zinc blende BeS (space group F-43m), substitutional Ir on the Be site, 1 in 27 by MGGAC -> net magnetic moment of the simulation cell (spin only) 3 μB, highest spin moment of any atom 1.760 μB
Mg3BN3 (space group P63/mmc), Er substituting for Mg (4-fold site), 1 in 24 by GGA-PBEsol -> lattice parameter a 3.563 Å, unit-cell parameter c 16.04 Å, average distance from the dopant site to its 4 nearest neighbors 2.256 Å, ΔV_atom/V_atom 1.571 %
orthorhombic rubidium platinum sulfide (Rb2Pt3S4) (space group Fmmm), neutral H at an interstitial site, 36-atom cell, from the pure elements by AM05 (remark: doubtful: it includes the strain energy of another functional's geometry) -> energy of formation 1.51 eV
Pb8Sn2S5Se5 (space group P-1) by rev-vdW-DF2 -> computed E_gap (HOMO-LUMO) 0.000 eV